Q: What does PBEsol give for a substitutional Sn impurity at the Ge site (Sn_Ge) (8-fold site) in hafnium digermanide (HfGe2) [#15] (1 in 20)?
A: The substitution energy is 0.54 eV.

Task: estimate the r2SCAN+SOC result for a substitutional Sn impurity at the Bi site (Sn_Bi) in Bi2AuPd3Sb6 [#148] (1 in 8) (remark: doubtful: it includes the strain energy of another functional's geometry).
Answer: substitution energy -0.18 eV

Task: estimate the PBEsol result for S substituting for Se (site 7 of 7) in Mg3Zn4Se7 [R3m] (1 in 21).
Answer: substitution energy -0.47 eV

Task: estimate the r2SCAN result for a substitutional Cu impurity at the Hf site (Cu_Hf) (6-fold site) in Hf3Si2 [#127] (1 in 18).
Answer: substitution energy 3.11 eV

Task: estimate the PBEsol result for W substituting for Mn (next to 7 Al and 5 Mn) in γ2-Mn5Al8 [R3m] (1 in 10).
Answer: substitution energy 0.66 eV

Q: What does SevenNet-l3i5 (machine-learned potential) give for Cd substituting for Ag (site 3 of 3) in Ag2Cu [C2/m] (1 in 24)?
A: The substitution energy is -0.18 eV.

Q: What does PET-OMat-S+D3(BJ) (machine-learned potential) give for a substitutional Pt impurity at the In site (Pt_In) in indium(III) sulfide (In2S3) [#167] (1 in 12)?
A: The substitution energy is 1.34 eV.

Q: What does r2SCAN+D3(BJ)-ATM give for a substitutional Te impurity at the Se site (Te_Se) (6-fold site) in α-bismuth(III) selenide (1 in 21)?
A: The substitution energy is 0.56 eV.

Task: estimate the BEEF-vdW result for a substitutional Cd impurity at the Zn site (Cd_Zn) in Zn2Ca2Sr [#127] (1 in 12) (remark: doubtful: it includes the strain energy of another functional's geometry).
Answer: substitution energy -0.12 eV

Q: What does HSE06 give for a substitutional Hg impurity at the Al site (Hg_Al) in L21 AlNi2V (1 in 8) (remark: doubtful: it includes the strain energy of another functional's geometry)?
A: The substitution energy is 2.01 eV.

Q: What does HSE06 give for a substitutional Co impurity at the Zn site (Co_Zn) in chalcopyrite zinc silicon arsenide [#122] (1 in 8) (remark: doubtful: it includes the strain energy of another functional's geometry)?
A: The substitution energy is 0.21 eV.

Task: estimate the optB88-vdW result for a substitutional Ga impurity at the Cd site (Ga_Cd) in ordered Cd0.25Zn0.75Te [#160] (1 in 4) (remark: doubtful: it includes the strain energy of another functional's geometry).
Answer: substitution energy 0.67 eV

Q: What does r2SCAN give for a substitutional Ga impurity at the Si site (Ga_Si) in Sn3Zr5Si [#193] (1 in 4)?
A: The substitution energy is 0.39 eV.

Q: What does PBEsol give for a substitutional Br impurity at the Se site (Br_Se) in Bi2Ba5OSe [#123] (1 in 4) (remark: doubtful)?
A: The substitution energy is -0.03 eV.

Task: estimate the BLYP+D3 result for a substitutional C impurity at the N site (C_N) (site 2 of 3) in Al2Ga6N3As5 [#1] (1 in 6) (remark: doubtful: it includes the strain energy of another functional's geometry).
Answer: substitution energy 1.94 eV

Q: What does r2SCAN+SOC give for a substitutional Hf impurity at the Ti site (Hf_Ti) in SnNbTi2 [#123] (1 in 16) (remark: doubtful: it includes the strain energy of another functional's geometry)?
A: The substitution energy is 0.26 eV.